compound  space group  system  functional  remark  result
orthorhombic CsLi₂Sb  Pmmn  Bi atom occupying a Sb lattice site (BiSb), 1/8 substitution  HISS  -  calculated widest band gap in the vicinity of the Fermi level 1.560 eV; calculated occupied-unoccupied gap 1.560 eV
trigonal Mn₂GeI₆  P-31m  -  DFT-r2SCAN  not the ground state; doubtful: it includes the strain energy of another functional's geometry  ΔHf -0.8 eV atom⁻¹
Pb5SSe3Te  I4mm  -  TPSS  doubtful: it includes the strain energy of another functional's geometry  ΔHf -0.5 eV atom⁻¹
GeSi3  P-4m2  As substituting for Ge (site 1 of 2), 1 in 12  GFN1-xTB (tight binding)  -  calculated occupied-unoccupied gap 0.000 eV
tetragonal La₄In₂O  I4/mmm  neutral La vacancy (VLa) (next to 2 O), supercell size: 35 atoms, reference: pure elements  DFT-r2SCAN  -  E_f 1.6 eV
orthorhombic ordered ScGa₂.₅Al₀.₅  Pbam  -  DFT-HSE06  -  density of states within about 0.4 eV of the Fermi energy 0.309 states/eV per atom
orthorhombic Au₂ZnGeS₄  Pmn2₁  -  PET-OMAD-S (machine-learned potential)  -  Debye temperature from elastic constants 199.5 K
cubic VFe₄Au  F-43m  -  PBEsol+DMFT  -  largest paramagnetic-state d-shell local moment at long times 1.218 μ_B; largest instantaneous d-shell magnetic moment 2.100 μ_B
PtPdAl  Pnma  neutral Pt-on-Pd antisite, 24-atom cell  DFT-r2SCAN  -  mean radial shift ⟨Δr⟩ of the defect's first neighbours (negative if inward) 0.002 Å; maximum change in position of a host atom 0.016 Å
trigonal Zr₂Ni₁₂Si₇  P-3  Zn atom occupying a Si lattice site (ZnSi) (6-fold site), 1/14 substitution  DFT-HSE06  doubtful: the average over energy may be far from the value at the Fermi level itself, and can even change the other way  density of states within about 0.4 eV of the Fermi energy 0.284 states/eV per atom
2H-ScCuO2  P63/mmc  Cr substituting for Sc, 12.5% Cr  DFT-r2SCAN  -  net spin magnetic moment per cell 3 μ_B; largest on-site spin moment 2.623 μ_B
tetragonal Y₄Ga₂O(100) surface  I4/mmm  11.2 Å thick  DFT (LDA)  -  vacuum work function 3.2 eV